First-principles data

a collision-limit estimate on CCSD(T)//PBE0-D3(BJ) gives the gas-phase reaction P(SiH3)Cl2 → PCl2 + SiH3 (remark: not checked against measurements) a maximum possible log10 k∞ at 200 °C, k∞ in s⁻¹ of -9.6, a maximum possible log10 k∞ at 300 °C, k∞ in s⁻¹ of -4.8 and a maximum possible log10 k∞ at 400 °C, k∞ in s⁻¹ of -1.4. DD-PBE0 gives the N_O defect in a-In-Ga-Zn-O with a cation ratio of In:Ga:Zn = 10:1:1 (at an O site originally bonded to In at 2.15 Å, In at 2.15 Å, In at 2.21 Å, In at 2.21 Å) (remark: a learned potential made the glass; not checked against measurements, and a related check on crystals missed; one site in one model) an O vacancy filling energy relative to ½N2 (q = 0 empty, q = -1 filled, E_F at the CBM, negative if exothermic) of -0.13 eV and an O vacancy filling energy relative to ½N2 (q = +2 empty, q = -1 filled, E_F at the CBM, negative if exothermic) of -1.03 eV.